Calculated properties

formula, case, theory, remark, thermochemical reaction threshold ΔE(0 K) [eV]
gas-phase dissociative ionization e⁻ + PH2(OMe) → PH(OMe)⁺ + H + 2 e⁻, -, r²SCAN-D4//ωB97X-D3(BJ), not checked against measurements, 11.19
the gas-phase dissociative electron attachment e⁻ + Hhfac → CF3C(O)CHC(CF2)OH + F⁻, parent molecule: hexafluoroacetylacetone (enol), r²SCAN-D4//ωB97X-D3(BJ), not checked against measurements, 1.32
"e + IrCl2(OH) → Cl + IrCl(OH)+ + 2e (dissociative ionization, gas phase)", -, r²SCAN-D4//ωB97X-D3(BJ), "not checked against measurements; includes a large, rough spin-orbit shift; a ground state's spin is unsure", 12.07
gas-phase electron-impact dissociative ionization Ni(CO)(N2) + e⁻ → CO⁺ + Ni(N2) + 2e⁻, -, PBE0-D3(BJ)//ωB97X-D3(BJ), not checked against measurements, 16.30
the gas-phase ion-pair formation e⁻ + Me-amd → CH3NCNCH3⁺ + CH3⁻ + e⁻, "parent molecule: the neutral radical of the N,N'-dimethylacetamidinato ligand", B2GP-PLYP-D3(BJ)//ωB97X-D3(BJ), not checked against measurements, 9.65
gas-phase Mo(CO)⁺ production via e⁻ + Mo(CO)(N2) → Mo(CO)⁺ + N2 + 2e⁻, -, r²SCAN-D4//ωB97X-D3(BJ), not checked against measurements; a ground state's spin is unsure, 7.66
gas-phase dissociative ionization e⁻ + AlMe(NMe2)2 → Al(NMe2)2 + CH3⁺ + 2 e⁻, -, r²SCAN-D4//ωB97X-D3(BJ), not checked against measurements, 13.45
gas-phase dissociative electron attachment e⁻ + Ti(C5Me5)(OMe) → Ti(OMe)⁻ + C5Me5, -, B2GP-PLYP-D3(BJ)//ωB97X-D3(BJ), not checked against measurements, 3.86
gas-phase dissociative electron attachment e⁻ + AcOEt → CH3CH2OCO + CH3⁻, parent molecule: ethyl acetate, r²SCAN-D4//ωB97X-D3(BJ), not checked against measurements, 3.82
gas-phase dissociative ionization e⁻ + Ta(NtBu)(NEt2) → Ta(NEt2)⁺ (rearranged) + NtBu + 2 e⁻, -, PBE0-D3(BJ)//ωB97X-D3(BJ), not checked against measurements; a ground state's spin is unsure, 11.96
gas-phase DEA pathway from GeF(NH2) to the fragment anion NH2⁻ and its neutral counterpart GeF, -, r²SCAN-D4//ωB97X-D3(BJ), not checked against measurements, 3.24
the gas-phase dissociative ionization e⁻ + CF3CH2OCF2CHF2 → CHF2CF2OCH2⁺ + CF3 + 2 e⁻, "parent molecule: 1,1,2,2-tetrafluoroethyl 2,2,2-trifluoroethyl ether", r²SCAN-D4//ωB97X-D3(BJ), -, 11.69
gas-phase electron-impact dissociative ionization C3F6 + e⁻ → CF3⁺ + C2F3 + 2e⁻, parent molecule: hexafluoropropene, PBE0-D3(BJ)//ωB97X-D3(BJ), -, 13.59
the gas-phase dissociative electron attachment e⁻ + SiEtCl → SiEt⁻ + Cl, -, r²SCAN-D4//ωB97X-D3(BJ), not checked against measurements, 3.44
the gas-phase dissociative electron attachment e⁻ + LaCl2(NHMe) → LaCl2 + NHMe⁻, -, r²SCAN-D4//ωB97X-D3(BJ), not checked against measurements, 3.44
gas-phase dissociative electron attachment e⁻ + ZrMe4 → ZrMe3⁻ + CH3, -, ωB97M-V//ωB97X-D3(BJ), not checked against measurements, 2.78
gas-phase ion-pair formation e⁻ + GeCl(NMe2)2 → Ge(NMe2)2⁺ + Cl⁻ + e⁻, -, ωB97M-V//ωB97X-D3(BJ), not checked against measurements, 5.96
dissociative electron capture by gaseous FSO3H to give OSFO2⁻ and atomic hydrogen, parent molecule: fluorosulfonic acid, ωB97M-V//ωB97X-D3(BJ), not checked against measurements, -0.52
the gas-phase dissociative ionization e⁻ + AsH3 → AsH2 + H⁺ + 2 e⁻, -, B2GP-PLYP-D3(BJ)//ωB97X-D3(BJ), this method's mean absolute error is over its lab check's limit, 16.61
gas-phase dissociative ionization e⁻ + WO2Et2 → W(O)Et2 + O⁺ + 2 e⁻, -, r²SCAN-D4//ωB97X-D3(BJ), not checked against measurements; a ground state's spin is unsure, 21.60
gas-phase dissociative ionization e⁻ + i-C3F7CN → CF3CFCN + CF3⁺ + 2 e⁻, parent molecule: heptafluoroisobutyronitrile, PBE0-D3(BJ)//ωB97X-D3(BJ), -, 12.20
the gas-phase ion-pair formation e⁻ + SiCl3(NEt2) → SiCl3⁻ + NEt2⁺ (rearranged) + e⁻, -, B2GP-PLYP-D3(BJ)//ωB97X-D3(BJ), not checked against measurements, 6.39
"e + AlI2 → I + AlI+ + 2e (dissociative ionization, gas phase)", -, PBE0-D3(BJ)//ωB97X-D3(BJ), not checked against measurements, 10.47
"e + InHI → I + InH+ + 2e (dissociative ionization, gas phase)", -, PBE0-D3(BJ)//ωB97X-D3(BJ), not checked against measurements, 9.66